DFT results

Q: What does r2SCAN+rVV10 give for W replacing Hf near the interface of amorphous HfO$_{2}$ on a single WSe$_{2}$ layer (d = 2.7 Å from interface 1 into a-HfO$_{2}$, local coordination 7 × O) (remark: one site in one model; the same calculation in HSE06 missed its lab check)?
A: The E(+2/+1) − E$_{v}$, 1L-WSe$_{2}$ is 0.50 eV and the E(+1/0) − E$_{v}$, 1L-WSe$_{2}$ is 1.20 eV.